Calculated properties

compound & symmetry & functional & formation energy from the elements [eV atom⁻¹] \\
\hline
Cd₂GaNbO₆ & P4/mmm, no. 123 & GGA-PBEsol & -1.67 \\